With r²SCAN, we obtain for trigonal Al2Ga4P3As3 [P3m1, trigonal] ([11-20] axis strained uniaxially by +0.5%) an a-axis length of 3.923 Å, a unit cell dimension c of 19.39 Å, a D_calc of 4.167 g/cc, a mean nearest-neighbour distance of 2.398 Å, a shortest As–neighbor distance in the first coordination shell of 2.422 Å and a maximum first-shell As–neighbour separation r_max of 2.461 Å.
With GGA-PBE, we obtain for CoFe [Imma] (started as Imma) an a-axis length of 2.831 Å, a lattice constant b of 4.017 Å, a unit cell dimension c of 8.065 Å, a D_calc of 8.313 g/cc, a mean nearest-neighbour distance of 2.451 Å and a shortest Co nearest-neighbor distance of 2.451 Å. Measurements on CoFe (wairauite, Pm-3m) find a density of 8.23 g/cm³ (calculated from X-ray cell).
With GGA-PBEsol, we obtain for monoclinic W3GeSi5 [Cm, monoclinic] an a-axis length of 12.05 Å, a lattice constant b of 4.556 Å, a unit cell dimension c of 4.550 Å, a D_calc of 10.35 g/cc, a mean nearest-neighbour distance of 2.596 Å and an angle between the a and c axes of the conventional cell of 100.8 degrees.
With GGA-PBEsol, we obtain for Zn6WTeN8 [Pm] an a-axis length of 5.341 Å, a lattice constant b of 6.527 Å, a unit cell dimension c of 5.649 Å, a D_calc of 6.878 g/cc, a mean nearest-neighbour distance of 1.956 Å and an angle between the a and c axes of the conventional cell of 90.06 degrees.
Calculations on a freestanding sheet of ReMoS4 with GGA-PBEsol yield an a-axis length of 3.082 Å, a lattice constant b of 5.454 Å, a mean nearest-neighbour distance of 2.377 Å and a thickness between the outermost atoms of 3.293 Å.
With r²SCAN, we obtain for orthorhombic BiIn2Ni6Sb [Pmm2, orthorhombic] an a-axis length of 4.197 Å, a lattice constant b of 5.162 Å, a unit cell dimension c of 7.300 Å, a D_calc of 9.579 g/cc, a mean nearest-neighbour distance of 2.502 Å and a shortest Sb–neighbor distance in the first coordination shell of 2.380 Å.
Calculations on ZnAl2SnO6 [P-3m1] (+1% biaxial strain in the (0001) plane) with PBE+D3(BJ) yield an a-axis length of 3.144 Å, a unit cell dimension c of 13.26 Å, a D_calc of 4.889 g/cc, a mean nearest-neighbour distance of 1.904 Å, a shortest Zn–neighbor distance in the first coordination shell of 2.129 Å and a maximum first-shell Zn–neighbour separation r_max of 2.129 Å.
With GGA-PBEsol, we obtain for orthorhombic ordered Ta0.5Nb0.5P [Imm2, orthorhombic] ([010] axis strained uniaxially by +1%) an a-axis length of 3.297 Å, a lattice constant b of 3.354 Å, a unit cell dimension c of 11.25 Å, a D_calc of 8.960 g/cc, a mean nearest-neighbour distance of 2.516 Å and a shortest P–neighbor distance in the first coordination shell of 2.511 Å.
With GGA-PBE, we obtain for rhombohedral NbCrCN [R3m, rhombohedral] an a-axis length of 3.089 Å, a unit cell dimension c of 14.60 Å, a D_calc of 7.058 g/cc, a mean nearest-neighbour distance of 2.102 Å, a shortest Cr–neighbor distance in the first coordination shell of 2.019 Å and a maximum first-shell Cr–neighbour separation r_max of 2.241 Å.
With GGA-PBEsol, we obtain for rhombohedral scandium orthoaluminate [R3, rhombohedral] an a-axis length of 5.053 Å, a unit cell dimension c of 27.13 Å, a D_calc of 3.984 g/cc, a mean nearest-neighbour distance of 1.933 Å, a shortest Sc–neighbor distance in the first coordination shell of 1.992 Å and a maximum first-shell Sc–neighbour separation r_max of 2.206 Å. In the lab, ScAlO3 (perovskite, Pnma) shows a density of 4.28 g/cm³.
Calculations on NbTi2MoN4 [P4/mmm] (at 4 GPa) with GGA-PBEsol yield an a-axis length of 3.015 Å, a unit cell dimension c of 8.502 Å, a D_calc of 7.317 g/cc, a mean nearest-neighbour distance of 2.107 Å, a shortest Ti–neighbor distance in the first coordination shell of 2.078 Å and a maximum first-shell Ti–neighbour separation r_max of 2.173 Å.
Calculations on trigonal NiRu2 [P-3m1, trigonal] with GGA-PBEsol yield an a-axis length of 2.631 Å, a unit cell dimension c of 6.296 Å, a D_calc of 11.48 g/cc and a mean nearest-neighbour distance of 2.590 Å.
Calculations on rhombohedral Ni3Co [R-3m, rhombohedral] (ε_biax = +3% in the (0001) plane) with GGA-PBEsol yield an a-axis length of 2.518 Å, a unit cell dimension c of 23.67 Å, a D_calc of 9.005 g/cc, a mean nearest-neighbour distance of 2.445 Å, a shortest Ni–neighbor distance in the first coordination shell of 2.440 Å and a maximum first-shell Ni–neighbour separation r_max of 2.518 Å.
Calculations on tetragonal InAuO2 [P4mm, tetragonal] with PBE+D3(BJ) yield an a-axis length of 3.980 Å, a unit cell dimension c of 3.553 Å, a D_calc of 10.14 g/cc and a mean nearest-neighbour distance of 2.213 Å.
Calculations on monoclinic TaInSr2O6 [C2/m, monoclinic] with GGA-PBE yield an a-axis length of 10.01 Å, a lattice constant b of 5.804 Å, a unit cell dimension c of 5.832 Å, a D_calc of 6.808 g/cc, a mean nearest-neighbour distance of 2.123 Å and an angle between the a and c axes of the conventional cell of 125.3 degrees.
With GGA-PBE, we obtain for a freestanding sheet of MoNbS3Se (uniaxial ε = +1.5% along the shortest lattice translation) an a-axis length of 3.363 Å, a lattice constant b of 5.715 Å, a mean nearest-neighbour distance of 2.452 Å, a thickness between the outermost atoms of 3.255 Å, a shortest Nb–neighbor distance in the first coordination shell of 2.467 Å and a maximum first-shell Nb–neighbour separation r_max of 2.618 Å.
Calculations on wurtzite aluminium nitride [P6_3mc, hexagonal] ([11-20] axis strained uniaxially by -0.8%) with GGA-PBEsol yield an a-axis length of 3.113 Å, a unit cell dimension c of 4.992 Å, a D_calc of 3.266 g/cc, a mean nearest-neighbour distance of 1.887 Å, a shortest N–neighbor distance in the first coordination shell of 1.887 Å and a maximum first-shell N–neighbour separation r_max of 1.903 Å. Measurements on unstrained AlN (P63mc) find a density of 3.255 g/cm³. Measurements on unstrained AlN (wurtzite, P63mc) find a = 3.111, c = 4.978 Å (298 K).
Calculations on orthorhombic Sn2SrCaSe6 [Imm2, orthorhombic] with r²SCAN yield an a-axis length of 7.331 Å, a lattice constant b of 10.49 Å, a unit cell dimension c of 7.276 Å, a D_calc of 4.978 g/cc, a mean nearest-neighbour distance of 2.770 Å and a shortest Sn nearest-neighbor distance of 2.691 Å.
Calculations on orthorhombic HfTlEuF7 [Cmcm, orthorhombic] with PBE+U yield an a-axis length of 7.300 Å, a lattice constant b of 11.51 Å and a unit cell dimension c of 8.881 Å.
With PBE+U, we obtain for monoclinic VBaN2O8 [C2/m, monoclinic] an a-axis length of 7.764 Å, a lattice constant b of 4.965 Å, a unit cell dimension c of 7.642 Å and an angle between the a and c axes of the conventional cell of 96.80 degrees.
With r²SCAN, we obtain for Hf6O [P-31c] (-1% biaxial strain in the (0001) plane) an a-axis length of 5.495 Å, a unit cell dimension c of 10.25 Å, a D_calc of 13.47 g/cc, a mean nearest-neighbour distance of 2.256 Å, a shortest O–neighbor distance in the first coordination shell of 2.256 Å and a maximum first-shell O–neighbour separation r_max of 2.256 Å.
Calculations on L12 PdCu3 [Pm-3m] with GGA-PBE yield an a-axis length of 3.713 Å, a D_calc of 9.635 g/cc and a mean nearest-neighbour distance of 2.626 Å. In the lab, it shows a = 3.722 Å (L1_2).
With PBE+U, we obtain for orthorhombic TlV2O4 [Pnma, orthorhombic] an a-axis length of 9.588 Å, a lattice constant b of 3.060 Å and a unit cell dimension c of 13.56 Å.
Calculations on cubic AgPdK2F6 [Fm-3m, cubic] with GGA-PBEsol yield an a-axis length of 8.575 Å, a D_calc of 4.282 g/cc and a mean nearest-neighbour distance of 2.266 Å.